Calculated properties

Within HSE06, Li on Al's site in alpha-Al2O3 [R-3c] is found to have a total magnetization for charge state q = 0 of 0 μB, a total magnetization for charge state q = -1 of 1 μB and a total magnetization for charge state q = -2 of 0 μB. Ca on Zr's site next to interstitial F in monoclinic ZrO2 [P21/c] was studied in HSE06 (remark: Ca_Zr–F_i(-1) can rearrange into a lower defect; the host may rearrange around Ca_Zr–F_i(-1); Ca_Zr–F_i can rearrange into a lower defect), where its total magnetization for charge state q = -1 equals 0 μB. Within HSE06, a C–Lu defect pair (CO–LuHf) in m-hafnia is found to have a total magnetization for charge state q = +3 of 0 μB, a total magnetization for charge state q = +2 of 1 μB, a total magnetization for charge state q = 0 of 1 μB and a total magnetization for charge state q = -3 of 0 μB. Within HSE06, Mg on Si's site next to interstitial Cu in α-quartz SiO2 [P3221] (remark: the host may rearrange around Mg_Si–Cu_i(-3); Mg_Si–Cu_i(-3) may not be converged; Mg_Si–Cu_i can rearrange into a lower defect) is found to have a total magnetization for charge state q = -3 of 0 μB. A Sc–vacancy defect pair (ScSi–VSi) in 4H-silicon carbide [No. 186] was studied in HSE06 (remark: Sc_Si–v_Si(0) can rearrange into a lower defect; the host may rearrange around Sc_Si–v_Si(0); Sc_Si–v_Si can rearrange into a lower defect; another spin is within 0.1 eV), where its total magnetization for charge state q = 0 equals 1 μB. A Be–F defect pair (Be_Ga–F_i) in GaN (gallium nitride) was studied in HSE06 (remark: Be_Ga–F_i can rearrange into a lower defect), where its total magnetization for charge state q = 0 equals 0 μB, its total magnetization for charge state q = -1 equals 1 μB and its total magnetization for charge state q = -2 equals 0 μB. Within HSE06, a F–Si defect pair (FO–SiHf) in HfZrO4 (HZO) [No. 7] (ordered mixed crystal) (remark: some electrons of F_O–Si_Hf(-2) may be the host's own) is found to have a total magnetization for charge state q = -2 of 1 μB. Within HSE06, a Be–Li defect pair (BeGa–LiGa) in β-gallium(III) oxide (remark: the host may rearrange around Be_Ga–Li_Ga(+2); another spin is within 0.1 eV) is found to have a total magnetization for charge state q = +2 of 3 μB.